Calculations on an O atom (neighbours Zn at 1.97 Å (which has 5 O), Zn at 2.00 Å (4 O), In at 2.12 Å (5 O), Ga at 2.18 Å (5 O); 3.47 Å from the defect) at an O vacancy (charge +1; the missing O was bonded to 2 In, 1 Ga and 1 Zn; nearest metals Zn at 2.2 Å, In at 2.3 Å, In at 2.3 Å, Ga at 2.5 Å and Zn at 3.3 Å) in amorphous form of InGaZnO$_4$ with HSE06 on r2SCAN geometries (remark: not checked against measurements; a learned potential made the glass; the structure isn't a minimum in HSE06; it may ionize in a larger cell; this form is never the stable one in HSE06) yield a ¹⁷O Fermi contact term of -64.2 MHz, a ¹⁷O hyperfine coupling A$_{xx}$ (smallest-magnitude principal value) of -53.2 MHz, a ¹⁷O hyperfine coupling A$_{yy}$ (intermediate-magnitude principal value) of -53.4 MHz and a principal value of A(¹⁷O) with the largest magnitude of -86.0 MHz.